{"formula": "Sr3Bi2", "sg": "R-3c", "xc": "DFT-LDA", "average electron effective mass [m0]": 0.09}